Computed values

an interstitial oxygen impurity at the 61.9° asymmetrical (1 5̄ 5)/(7̄ 1̄ 1) boundary (Σ = 17) in CoSi₂ (fluorite structure) (77 sites prescreened with a machine-learned potential, this one at rank 55 from the most stable, 0.99 solute atoms per square nanometre) was studied in RPBE (remark: not checked against measurements; may depend on the cell's size), where its segregation energy (segregated site minus most favorable site in bulk CoSi₂) equals 0.34 eV.
Within LAK + Boltzmann transport with a constant mean free path, Mg2Rh (space group I4/mmm) (r2SCAN structure) (remark: the same calculation in r2SCAN missed its lab check) is found to have a low-field Hall coefficient R_0 for H ∥ a at T = 295 K of 0.750 ×10⁻¹⁰ m³/C, a low-field ordinary Hall coeff. (295 K, B ∥ c, n-type negative) of 3.41 ×10⁻¹⁰ m³/C and an ordinary Hall coefficient R_0 in the weak-field limit at 295 K, averaged over directions (negative for electron-like carriers) of 1.64 ×10⁻¹⁰ m³/C.
Within LDA on r2SCAN+rVV10 geometries, a freestanding (110)-oriented tetragonal ZrO₂ (P42/nmc) thin film with a thickness of 6 cation layers (H₂O adsorbed on both surfaces at 4 per 26 Å² each, indexed to lattice parameters 3.6, 3.6 and 5.2 Å) (remark: not checked against measurements) is found to have an energy above the monoclinic bulk (space group P21/c), with H₂O referenced to the free molecule at 0 K of -452.7 meV per cation and an energy of the parent bulk crystal relative to the bulk monoclinic (P21/c) phase of 54.7 meV per cation.
Ca/Hf co-substituted wurtzite AlN with cation-site fractions of 25% Ca and 25% Hf (cell and ions relaxed to zero stress, one Al₂₄Ca₁₂Hf₁₂N₄₈ SQS cell, single ferroelectric domain) was studied in r2SCAN+rVV10, where its electronic (clamped-ion) part of the piezoelectric coefficient e33 equals -0.47 C/m2, its ionic contribution to the piezoelectric coefficient e33 equals 3.05 C/m2 and its C33 (clamped-ion) equals 331 GPa.
the gas-phase ion-pair formation e⁻ + RhMe(CO)3 → RhMe(CO)2⁻ + CO⁺ + e⁻ was studied in B2GP-PLYP-D3(BJ)//ωB97X-D3(BJ) (remark: not checked against measurements), where its reaction threshold energy from thermochemistry at 0 K equals 14.08 eV.
Within r2SCAN+rVV10//rev-vdW-DF2, an adlayer of acac on Ni-terminated δ-Ni2Si(100) (axes b < a < c) (1.57 nm² cell, acac: acetylacetonate) (remark: not checked against measurements) is found to have a ΔE_f per adsorbate at θ = 0.6 nm⁻² (ref. CH₄(g), H₂O(g), H₂(g)) of 4.46 eV, a ΔE_f per adsorbate at θ = 1.3 nm⁻² (ref. CH₄(g), H₂O(g), H₂(g)) of 4.44 eV, a ΔE_f per adsorbate at θ = 1.9 nm⁻² (ref. CH₄(g), H₂O(g), H₂(g)) of 4.41 eV, a ΔE_f per adsorbate at θ = 3.2 nm⁻² (ref. CH₄(g), H₂O(g), H₂(g)) of 4.80 eV, a ΔE_f per adsorbate at θ = 3.8 nm⁻² (ref. CH₄(g), H₂O(g), H₂(g)) of 4.91 eV and a ΔE_f per adsorbate at θ = 4.5 nm⁻² (ref. CH₄(g), H₂O(g), H₂(g)) of 5.30 eV.
Within DFT-r2SCAN, an O atom (bonded to 2 In, 1 Ga and 1 Zn; 3.63 Å from the defect) at interstitial H (charge -1; as H on metal; nearest metals In at 1.8 Å, In at 2.8 Å, Ga at 3.0 Å, Zn at 3.2 Å and In at 3.3 Å) in amorphous InGaZnO4 of low density (5.24 g/cm³) (remark: not checked against measurements; a learned potential made the glass; usually not the lowest form at this charge; includes a lasting rearrangement of the glass; without the cell's charged background, about 0.2 eV higher per unit of positive charge; with the core hole its sign may differ) is found to have an O 1s binding energy shift in the initial-state approximation, relative to the O mean in the pristine film of 0.26 eV and a change in the atom's initial-state O 1s binding energy on introducing the defect of 0.09 eV.
bilayer GaSe (parallel, AbbA BccB stacking) (stacking read from the bottom up, capitals denote anions, perpendicular displacement field D/ε0, positive from bottom to top, ions clamped) was studied in HSE06 on r2SCAN+rVV10 geometries (remark: not checked against measurements), where its α_⊥/(ε_0A) (electronic polarizability normalized by area A, slope of potential step vs. field) equals 13.20 angstrom.
The point defect Sb_Si in β-Si₃N₄ (space group P6₃/m) (q = +1, defect density 1×10²⁰ cm⁻³, RTA at 300 K, without phonon-carrier scattering) was studied in HSE06 (partly with r2SCAN force constants) + T-matrix and Boltzmann transport (remark: the same calculation in r2SCAN missed its lab check on dopants that give free carriers; the defect's scattering is probably a little low; may not be converged in the phonon mesh; this method makes the pure crystal's conductivity far too high), where its frequency at which the cumulative κ_L reaches 50% of its total equals 3.1 THz and its phonon mean free path at 50% cumulative thermal conductivity equals 140 nm.
Within RPBE on rescaled PBEsol geometries, atomic oxygen adsorbed on the (111) surface of Rh (space group Fm3̄m) (close-packed B step (triangular riser) of the non-reconstructed (332) vicinal face, 12.3 Å terrace width, O line density 1 per 8.0 Å of step) (remark: not checked against measurements) is found to have a step binding energy (most stable step site vs. most stable terrace site, positive if the step is favored) of 0.24 eV, a change in step energy per unit length on moving O from the terrace to the step of -29 meV/Å, a base-10 logarithm of the occupation of the most favourable step site relative to the most favourable terrace site (dilute Boltzmann approximation, 25 °C) of 4.0, a base-10 logarithm of the occupation of the most favourable step site relative to the most favourable terrace site (dilute Boltzmann approximation, 200 °C) of 2.5 and a base-10 logarithm of the occupation of the most favourable step site relative to the most favourable terrace site (dilute Boltzmann approximation, 400 °C) of 1.8.
Within RPBE-D3//r2SCAN+rVV10, 2,2,6,6-tetramethyl-3,5-heptanedione (enol) adsorbed on Si(100)-(2×1), with one H on each dimer atom (coverage 0.42 per nm², intact) (remark: not checked against measurements; at best metastable, as a reacted form is lower in r2SCAN+rVV10) is found to have an E_slab+ads − E_slab − E_ads,free of -0.47 eV.
the reaction Mo((CH3)3CN)2(N(CH3)2)2* → Mo(CH3C(CH2)(CH3)N)((CH3)3CN)(N(CH3)2)2* + H* on Mo(110) precovered with 24.0 B per nm² (slab cell with a surface area of 1.75 nm²) was studied in optB88-vdW//rev-vdW-DF2 (remark: the same calculation in rev-vdW-DF2 missed its lab check on clean surfaces' barriers; the search may have missed a lower arrangement of the layer; it binds differently on the clean surface), where its transition-state energy relative to that on the clean surface, both referenced to the gas phase equals 1.34 eV.
Acetic acid adsorbed on amorphous HfO₂ film surface with an areal OH density of 6.7/nm² (A = 1.19 nm², P = 10 Pa) was studied in transition-state theory on rev-vdW-DF2//r2SCAN+rVV10 (remark: not checked against measurements; one patch of a glass that a learned potential made), where its lg θ_eq for molecular adsorption at 250 °C, with no reactions considered equals -2.8.
electron ionization of gaseous Ti(SH)₂ with neutral loss of Ti(SH) to leave SH⁺ and 2 free electrons was studied in PBE0-D3(BJ)//ωB97X-D3(BJ) (remark: not checked against measurements), where its reaction threshold energy from thermochemistry at 0 K equals 14.04 eV.
Within ωB97M(2)//PBE0-D3(BJ), the gas-phase reaction [Hf(SMe)4]2 → 2 Hf(SMe)4 (remark: not checked against measurements) is found to have a dissociation enthalpy at 298 K of 192.6 kJ/mol.
An N atom (in C9H23HfN3; bonded to 2 C and Hf) of the adsorbed product of the step O-Hf(NEtMe)3* + H → O-Hf(NEtMe)2(NMeCHMe)* + H2 (earlier: Hf(NEtMe)4 binds at O-H and loses NEtMe as HNEtMe) on (101) face of alpha-cristobalite SiO₂ carrying 4.9 hydroxyls per square nanometre as single silanols (adsorption density 0.61 nm⁻²) was studied in r2SCAN on r2SCAN+rVV10 geometries (remark: the product may have lower forms), where its ground-state q_Bader(N) equals -1.28 e, its Bader charge of N with the core hole (hole charge included) equals -1.20 e and its ΔN_Bader of the adsorbate (core-hole state minus ground state, overestimates charge transfer) equals 0.11.
Within PBE0-D3(BJ)//ωB97X-D3(BJ), the F⁻ + SiH₂Cl⁺ ion-pair channel of gas-phase SiH₂FCl under electron impact (remark: not checked against measurements) is found to have a reaction threshold energy from thermochemistry at 0 K of 11.08 eV.
Within ωB97M-V//ωB97X-D3(BJ), C₂F₃I⁺(g) → CFICF⁺(g, rearranged) + F(g) (parent molecule: trifluoroiodoethylene) (remark: not checked against measurements) is found to have an energy change on dissociation at 0 K of 5.18 eV.
S substituting for Cu at the coincidence interface of Al-terminated θ-CuAl2(001) with Ti(0001) (substituting on the most open Cu site, one solute atom per 1.08 nm², matched at 3:15 surface cells, rotated by 15°, Ti strained by 0.1% and -3.6%) was studied in DFT-r2SCAN (remark: not checked against measurements; an idealized interface, with no sites tried inside the Ti; the partner has distorted; the host has moments that may be an artifact; the interface was relaxed in a higher electronic state; the solute relaxes over 1 Å off that site), where its energy change on moving the solute from a substitutional site in bulk CuAl₂ to the segregation site equals -1.95 eV.
Within ωB97M-V//ωB97X-D3(BJ), the gas-phase dissociation Zr(OMe)4⁺ → Zr(OMe)3 + OCH3⁺ (rearranged) (remark: not checked against measurements) is found to have an energy change on dissociation at 0 K of 2.99 eV.
Within ωB97X-D3(BJ), an intermediate of the gas-phase reaction Al(CH3)3 + Si(OH)3(Si(OH)3) → Al(Si(OH)3)(CH3)2 + Si(OH)3(CH3) (singlet, whose only reacting bonds are the old Si-Si and the new Si-C; second reactant: a molecular model of an oxygen vacancy, which is an Si-Si bond; surface modeled: silica) is found to have an entropy relative to the separated reactants at 298 K and 1 bar of -206.2 J/(mol K), an Al–O bond length for the shorter additional bond between the two reactants of 1.86 angstrom, an Al-O Mayer bond index for the shorter of the additional bonds between the reactant fragments of 0.66, a length of the longer additional bond between the reactants (Al-O) of 1.88 angstrom, an Al–O Mayer bond order (longer extra bond linking the reactants) of 0.64 and a net Hirshfeld charge on the first reactant moiety of 0.01 e.
Within r2SCAN+rVV10, the reaction GeH4(g) → GeH3* + H* (dissociative adsorption) at the two atoms of one dimer (bare Si and bare Si) on adsorbate-free Si(001)-2×1 with one Ge atom on the nearest crystallographically similar top site not bonded to the site (in-plane supercell area 2.36 nm²) (remark: this method missed its lab check on barriers) is found to have a transition-state energy relative to the adsorbed state of 0.42 eV, a transition state energy with respect to the isolated reactants of -0.11 eV, a reverse activation barrier E_a(rev) of 2.27 eV and an E_a,overall (largest energy increase from any state to a later one) of 0.42 eV.
perovskite KTaO3 ((001) film at +3% biaxial strain, space group Amm2, pseudocubic axes a ≤ b) was studied in PBEsol on r2SCAN+rVV10 geometries (remark: this method missed its lab check), where its ion-clamped dielectric constant in the a direction equals 4.77, its ε_∞ along b equals 4.76 and its cc component of the high-frequency dielectric tensor ε_∞ equals 5.11.
Within PBE0-D3(BJ)//ωB97X-D3(BJ), the TaHCl₃ + H⁻ channel of DEA to gaseous TaH₂Cl₃ (remark: not checked against measurements) is found to have a reaction threshold energy from thermochemistry at 0 K of 1.91 eV.